[PET-OMat-S (machine-learned potential)] Nb3Ru4Ti (space group I4/mmm): elastic stiffness constant C44 = 69.37 GPa, Hill-averaged Poisson ratio = 0.353, longitudinal wave speed cL in a polycrystal = 5.726 km s⁻¹, transverse wave speed cT in a polycrystalline solid = 2.727 km s⁻¹, Debye characteristic temperature from elastic data = 364.1 K
[r2SCAN+D3(BJ)] Xe (space group Fm-3m), at 4 GPa: elastic stiffness constant C44 = 15.44 GPa, Hill-averaged Poisson ratio = 0.308
[PET-OMat-S (machine-learned potential)] Sc5P4S (space group I4/mmm): elastic stiffness constant C44 = 45.92 GPa, Hill-averaged Poisson ratio = 0.234, longitudinal wave speed cL in a polycrystal = 7.164 km s⁻¹, transverse wave speed cT in a polycrystalline solid = 4.220 km s⁻¹, Debye characteristic temperature from elastic data = 525.5 K
[rVV10] InSe (space group P63mc): elastic stiffness constant C44 = 8.54 GPa, Hill-averaged Poisson ratio = 0.295
[PET-OMat-S (machine-learned potential)] Sr2CoPd3Ge4 (space group P-4m2): elastic stiffness constant C44 = 37.40 GPa, Hill-averaged Poisson ratio = 0.348, longitudinal wave speed cL in a polycrystal = 4.123 km s⁻¹, transverse wave speed cT in a polycrystalline solid = 1.991 km s⁻¹, Debye characteristic temperature from elastic data = 246.7 K
[MACE-MPA-0 (machine-learned potential)] Ti2TaMo (space group P4/mmm): elastic stiffness constant C44 = 34.58 GPa, Hill-averaged Poisson ratio = 0.402, longitudinal wave speed cL in a polycrystal = 4.397 km s⁻¹, transverse wave speed cT in a polycrystalline solid = 1.780 km s⁻¹, Debye characteristic temperature from elastic data = 234.6 K
[DFT (PBEsol)] Cs2AgAuSe2 (space group P-6m2): elastic stiffness constant C44 = 13.63 GPa, Hill-averaged Poisson ratio = 0.299, longitudinal wave speed cL in a polycrystal = 2.922 km s⁻¹, transverse wave speed cT in a polycrystalline solid = 1.565 km s⁻¹, Debye characteristic temperature from elastic data = 165.6 K
[PET-OMat-S (machine-learned potential)] CGe14Si (space group P3m1): elastic stiffness constant C44 = 38.38 GPa, Hill-averaged Poisson ratio = 0.218, Vickers hardness (empirical model) = 6.479 GPa, longitudinal wave speed cL in a polycrystal = 4.904 km s⁻¹, transverse wave speed cT in a polycrystalline solid = 2.946 km s⁻¹, Debye characteristic temperature from elastic data = 345.2 K
[MACE-MPA-0 (machine-learned potential)] V3MoC4 (space group P4/mmm), at the lattice parameters of V3CrC4: elastic stiffness constant C44 = 162.8 GPa, Hill-averaged Poisson ratio = 0.285, longitudinal wave speed cL in a polycrystal = 10.29 km s⁻¹, transverse wave speed cT in a polycrystalline solid = 5.647 km s⁻¹, Debye characteristic temperature from elastic data = 908.8 K
[PET-OMat-S (machine-learned potential)] LiBa2CuSb2 (space group P-6m2): elastic stiffness constant C44 = 25.19 GPa, Hill-averaged Poisson ratio = 0.222, longitudinal wave speed cL in a polycrystal = 3.645 km s⁻¹, transverse wave speed cT in a polycrystalline solid = 2.179 km s⁻¹, Debye characteristic temperature from elastic data = 229.1 K
[SevenNet-l3i5 (machine-learned potential)] Lu6Cu2ZnAg3 (space group I4mm): elastic stiffness constant C44 = 24.57 GPa, Hill-averaged Poisson ratio = 0.356, longitudinal wave speed cL in a polycrystal = 3.237 km s⁻¹, transverse wave speed cT in a polycrystalline solid = 1.530 km s⁻¹, Debye characteristic temperature from elastic data = 184.6 K
[MACE-MPA-0 (machine-learned potential)] TaTiSi (space group P4/nmm) (remark: doubtful: the cell is unstable against strain in DFT): elastic stiffness constant C44 = 85.90 GPa, Hill-averaged Poisson ratio = 0.377
[PET-OMat-S+D3(BJ) (machine-learned potential)] La2SnBr2 (space group R-3m): elastic stiffness constant C44 = 10.51 GPa, Hill-averaged Poisson ratio = 0.274
[MACE-MPA-0 (machine-learned potential)] Ge5Si3 (space group P-4m2): elastic stiffness constant C44 = 56.19 GPa, Hill-averaged Poisson ratio = 0.260, Vickers hardness (empirical model) = 6.788 GPa, longitudinal wave speed cL in a polycrystal = 5.747 km s⁻¹, transverse wave speed cT in a polycrystalline solid = 3.273 km s⁻¹, Debye characteristic temperature from elastic data = 385.8 K
[MACE-MPA-0 (machine-learned potential)] Fe4CoSn4 (space group I4/m): elastic stiffness constant C44 = 18.94 GPa, Hill-averaged Poisson ratio = 0.367, longitudinal wave speed cL in a polycrystal = 3.186 km s⁻¹, transverse wave speed cT in a polycrystalline solid = 1.458 km s⁻¹, Debye characteristic temperature from elastic data = 186.4 K
[PET-MAD-S 1.6+D3(BJ) (machine-learned potential)] Ge3Si3N8 (space group R3): elastic stiffness constant C44 = 116.5 GPa, Hill-averaged Poisson ratio = 0.271, Vickers hardness (empirical model) = 20.15 GPa, longitudinal wave speed cL in a polycrystal = 9.428 km s⁻¹, transverse wave speed cT in a polycrystalline solid = 5.283 km s⁻¹, Debye characteristic temperature from elastic data = 805.2 K
[MACE-MPA-0 (machine-learned potential)] Ti2MnFeNi2Al2 (space group P-4m2): elastic stiffness constant C44 = 99.57 GPa, Hill-averaged Poisson ratio = 0.273, longitudinal wave speed cL in a polycrystal = 6.335 km s⁻¹, transverse wave speed cT in a polycrystalline solid = 3.539 km s⁻¹, Debye characteristic temperature from elastic data = 506.6 K
[optB88-vdW] B2 InLa: elastic stiffness constant C44 = 35.51 GPa, Hill-averaged Poisson ratio = 0.335, longitudinal wave speed cL in a polycrystal = 3.369 km s⁻¹, transverse wave speed cT in a polycrystalline solid = 1.680 km s⁻¹, Debye characteristic temperature from elastic data = 178.6 K
[PET-OMAD-S+D3(BJ) (machine-learned potential)] RbKTiCl6 (space group I-4): elastic stiffness constant C44 = 14.95 GPa, Hill-averaged Poisson ratio = 0.279, longitudinal wave speed cL in a polycrystal = 3.511 km s⁻¹, transverse wave speed cT in a polycrystalline solid = 1.945 km s⁻¹, Debye characteristic temperature from elastic data = 222.8 K
[MACE-MPA-0 (machine-learned potential)] Ti3Ru2Mg3 (space group P-62m): elastic stiffness constant C44 = 38.04 GPa, Hill-averaged Poisson ratio = 0.303, longitudinal wave speed cL in a polycrystal = 5.547 km s⁻¹, transverse wave speed cT in a polycrystalline solid = 2.947 km s⁻¹, Debye characteristic temperature from elastic data = 379.1 K
[GFN1-xTB (tight binding)] Ir8Pt (space group I4/mmm): elastic stiffness constant C44 = 76.90 GPa, Hill-averaged Poisson ratio = 0.321, longitudinal wave speed cL in a polycrystal = 3.806 km s⁻¹, transverse wave speed cT in a polycrystalline solid = 1.956 km s⁻¹, Debye characteristic temperature from elastic data = 260.8 K
[PET-OMAD-S (machine-learned potential)] Hg2Zn5S7 (space group R3m): elastic stiffness constant C44 = 22.80 GPa, Hill-averaged Poisson ratio = 0.331, longitudinal wave speed cL in a polycrystal = 4.376 km s⁻¹, transverse wave speed cT in a polycrystalline solid = 2.201 km s⁻¹, Debye characteristic temperature from elastic data = 267.1 K
[MACE-MPA-0 (machine-learned potential)] Na2ZrSeO6 (space group R-3): elastic stiffness constant C44 = 54.14 GPa, Hill-averaged Poisson ratio = 0.294, longitudinal wave speed cL in a polycrystal = 7.045 km s⁻¹, transverse wave speed cT in a polycrystalline solid = 3.806 km s⁻¹, Debye characteristic temperature from elastic data = 557.9 K
[PET-MAD-S 1.6 (machine-learned potential)] CaLiSeF (space group P4/nmm), on the lattice of SrLiSeF: elastic stiffness constant C44 = 9.77 GPa, Hill-averaged Poisson ratio = 0.291, longitudinal wave speed cL in a polycrystal = 4.246 km s⁻¹, transverse wave speed cT in a polycrystalline solid = 2.306 km s⁻¹, Debye characteristic temperature from elastic data = 286.2 K